Calculated properties

We ran OFR2 on the neutral nickel self-interstitial in TiMoNi4Si9 in #8 (45-atom cell, from the pure elements) (remark: doubtful: it includes the strain energy of another functional's geometry) and found that its formation energy E_f is -0.66 eV.
When Ta3B2(101) surface in #127 (7.2 Å film) is calculated with DFT (PBEsol), the N(E) within ~0.2 eV of EF is 0.483 states/eV per atom.